Simulation summary

[HSE03] hexagonal Zn2Cu3Mg (space group P6_3/mmc), (10-10) face, t_film = 3.6 Å (remark: doubtful): vacuum work function = 4.02 eV
[HSE06] hexagonal Co2Ir (space group P-6m2), (11-20) face, t_film = 6.5 Å (remark: not the ground state; doubtful): vacuum work function = 4.36 eV